DFT results

r2SCAN+D3(BJ) gives Sb2Te3 [R-3m] a mean atomic volume of 31 A^3/atom.

DFT (r2SCAN) predicts that V4ZnC2As [P-6m2] (-0.75% uniaxial strain parallel to [11-20]) has a mean atomic volume of 12 A^3/atom.

hybrid DFT (HSE06) gives KNaSr2Cl6 [R3] (ε_biax = -0.8% in the (10-10) plane) a mean atomic volume of 31 A^3/atom.

DFT (PBEsol) gives Sc3SnN2 [P63/mmc] (at 6 GPa) a mean atomic volume of 14 A^3/atom.

DFT (r2SCAN) predicts that W2N [P-31m] has a mean atomic volume of 12 A^3/atom.

DFT (r2SCAN) predicts that Rh4NiCu5 [P3m1] has a mean atomic volume of 13 A^3/atom.

PET-MAD-S 1.6 (machine-learned potential) gives Pd2Al [P63/mmc] a mean atomic volume of 14 A^3/atom.

DFT (PBEsol) gives TaNbV2O6 [R3] (without spin polarization) a mean atomic volume of 10 A^3/atom.